Calculated properties

(10-10)-oriented trigonal Cu9Zn7Ga2 surface (space group P-31m)
functional: r²SCAN
vacuum work function: 4.72 eV

(101)-oriented monoclinic Sr2CaGe2N2 surface (space group P21/m)
functional: r²SCAN
surface energy: 0.89 J m-2